Simulation summary

tetragonal CoNiAg2Cu4 (P4/mmm, tetragonal), 1 + 1 superlattice; RPBE (remark: not the ground state); average DOS within approximately ±0.4 eV of the Fermi level: 0.779 states/eV per atom; spin polarization around the Fermi energy: -53.89 %; highest spin magnetic moment among all atomic sites: 1.568 μB
hexagonal TaCuS2 (P6_3mc, hexagonal); DFT (PBEsol); average DOS within approximately ±0.4 eV of the Fermi level: 0.062 states/eV per atom
Zr4C2SeS (P-6m2), 1 + 1 superlattice; DFT-LDA; average DOS within approximately ±0.4 eV of the Fermi level: 0.246 states/eV per atom
monoclinic InGaNAs (Pm, monoclinic), 1 + 1 superlattice; DFT (PBEsol); average DOS within approximately ±0.4 eV of the Fermi level: 0.180 states/eV per atom
monoclinic Nb4AsP3 (Cm, monoclinic); DFT (PBEsol); average DOS within approximately ±0.4 eV of the Fermi level: 0.285 states/eV per atom
orthorhombic WRuIr2 (Pmm2, orthorhombic); DFT (PBEsol); average DOS within approximately ±0.4 eV of the Fermi level: 0.612 states/eV per atom
monoclinic PdCoGeSi (Pm, monoclinic); DFT-LDA; average DOS within approximately ±0.4 eV of the Fermi level: 0.381 states/eV per atom
tetragonal Ru2Co3Ni3 (P-4m2, tetragonal); DFT (PBEsol); average DOS within approximately ±0.4 eV of the Fermi level: 1.397 states/eV per atom; spin polarization around the Fermi energy: -17.21 %; highest spin magnetic moment among all atomic sites: 1.721 μB
trigonal GaAlSiO (P3m1, trigonal); TPSS; average DOS within approximately ±0.4 eV of the Fermi level: 0.352 states/eV per atom
rhombohedral Pb2CGe (R3m, rhombohedral); DFT (PBE); average DOS within approximately ±0.4 eV of the Fermi level: 0.270 states/eV per atom
H-phase Ti2AlN; DFT (PBE); average DOS within approximately ±0.4 eV of the Fermi level: 0.457 states/eV per atom
orthorhombic Pt2GeSi (Pmn2_1, orthorhombic); PW91; average DOS within approximately ±0.4 eV of the Fermi level: 0.271 states/eV per atom
orthorhombic PtSi (Pnma); DFT (PBE); average DOS within approximately ±0.4 eV of the Fermi level: 0.235 states/eV per atom
tetragonal Sc2Ag4MgAl (P4/mmm, tetragonal), 1 + 1 superlattice; r2SCAN+rVV10; average DOS within approximately ±0.4 eV of the Fermi level: 0.472 states/eV per atom
TaWSiGe (Pmm2), 2 + 2 superlattice; PW91+SOC; average DOS within approximately ±0.4 eV of the Fermi level: 0.443 states/eV per atom
orthorhombic Ti4Si2PbGe (Pmmm, orthorhombic), 1 + 1 superlattice; DFT-LDA (remark: doubtful: the cell's symmetry or starting geometry may have kept it from a lower structure); average DOS within approximately ±0.4 eV of the Fermi level: 0.677 states/eV per atom